Calculations on Hg3CdS3Se in R3m, rhombohedral with hybrid DFT (HSE06) yield a calculated band gap of 0.3 eV.

With DFT (r2SCAN), we obtain for Nowotny–Juza MgLiAs a calculated band gap of 1.8 eV.